{"compound": "gas-phase reaction SiCl4 → SiCl3 + Cl", "method": "a collision-limit estimate on ωB97M-V//PBE0-D3(BJ) with Lindemann falloff", "remark": "not checked against measurements", "log10 of an upper bound on the rate constant in s⁻¹ at 300 °C, in 100 Pa of N2": -25.2}
{"compound": "gas-phase reaction Al(CH3CH(CH2)CH3)2(EtCp) → Al(CH3CH(CH2)CH3)(EtCp)(CH3) + CH3CHCH2", "method": "transition-state theory on PBE0-D3(BJ) with Lindemann falloff", "remark": "the same calculation in ωB97M-V missed its lab check on main-group rates; a bond opens before this saddle, over an unknown barrier", "log10 of an upper bound on the rate constant in s⁻¹ at 300 °C, in 100 Pa of N2": -3.2}
{"compound": "gas-phase reaction WOBr → WBr + O", "method": "a collision-limit estimate on ωB97M-V//PBE0-D3(BJ) with Lindemann falloff", "remark": "not checked against measurements", "log10 of an upper bound on the rate constant in s⁻¹ at 300 °C, in 100 Pa of N2": -54.2}
{"compound": "the gas-phase reaction Al(CH3)Cl2 → Al(CH3)Cl + Cl", "method": "a collision-limit estimate on PBE0-D3(BJ) with Lindemann falloff", "remark": "not checked against measurements", "log10 of an upper bound on the rate constant in s⁻¹ at 300 °C, in 100 Pa of N2": -26.9}
{"compound": "the gas-phase reaction cyclo[C(CH3)(SiH3)CHCHCHCH] → MeCp + SiH3", "method": "a collision-limit estimate on ωB97M-V//PBE0-D3(BJ) with Lindemann falloff", "remark": "not checked against measurements", "log10 of an upper bound on the rate constant in s⁻¹ at 300 °C, in 100 Pa of N2": -6.1}
{"compound": "gas-phase reaction Al(iPr-amd)Cl2 → Al(iPr-amd)Cl + Cl", "system": "iPr-amd: N,N'-diisopropylacetamidinate", "method": "a collision-limit estimate on ωB97M-V//PBE0-D3(BJ) with Lindemann falloff", "remark": "not checked against measurements", "log10 of an upper bound on the rate constant in s⁻¹ at 300 °C, in 100 Pa of N2": -31.6}
{"compound": "gas-phase reaction CoCp2 → CoCp + Cp", "method": "a collision-limit estimate on r2SCAN-D4//PBE0-D3(BJ) with Lindemann falloff", "remark": "not checked against measurements; a ground state's spin is unsure", "log10 of an upper bound on the rate constant in s⁻¹ at 300 °C, in 100 Pa of N2": -15.3}
{"compound": "gas-phase reaction CH3CH(CH3)NCH2 → CH3CHNCH2 + CH3", "method": "a collision-limit estimate on r2SCAN-D4//PBE0-D3(BJ) with Lindemann falloff", "remark": "not checked against measurements", "log10 of an upper bound on the rate constant in s⁻¹ at 300 °C, in 100 Pa of N2": -5.2}